1. CoFe4Ni3 in P4mm, biaxially strained by +2% in the (100) plane: LAK near-Fermi-level density of states (DOS, window half-width ≈ 0.2 eV) 0.681 states/eV per atom, degree of spin polarisation around EF -65.72 %, largest atomic spin magnetic moment 2.921 μ_B